Simulation summary

Task: estimate the r2SCAN+rVV10 result for Zn-site Ni in ilmenite-type ZnGeO₃ (1/8 substitution).
Answer: ΔE_sub 1.0 eV

Q: What does HSE give for Al substituting for Si (next to 4 Hf, 4 Nb and 1 Zr) in HfZrNb2Si2 (space group I4mm) (1 in 10)?
A: The ΔE_sub is 1.6 eV.

Q: What does r2SCAN+rVV10 give for Sn-site Ta (site 1 of 2) in monoclinic Ca₂Sn₃O₈ (space group No. 12) (1/6 substitution) (remark: doubtful: it includes the strain energy of another functional's geometry)?
A: The ΔE_sub is -2.3 eV.

Task: estimate the HSE result for In-site Pb in trigonal La₃RhPt₂In₃ (space group No. 157) (1/9 substitution).
Answer: ΔE_sub 0.0 eV

Q: What does PET-OMAD-S (machine-learned potential) give for Al-site Hg in cubic Ti₃Al (space group No. 223) (1/8 substitution)?
A: The ΔE_sub is 0.0 eV.

Task: estimate the r²SCAN result for W-site Mo (14-fold site) in tetragonal Ta₃W₄Cr (space group No. 123) (1/16 substitution).
Answer: ΔE_sub -0.1 eV

Q: What does r²SCAN give for F-site Br (next to 1 Ga) in orthorhombic MgAg₂GaF₇ (space group No. 74) (1/28 substitution)?
A: The ΔE_sub is 2.2 eV.

Q: What does GGA-PBEsol give for B substituting for N (site 2 of 3) in Ti3VCN3 (space group R3m) (1 in 12)?
A: The ΔE_sub is 2.1 eV.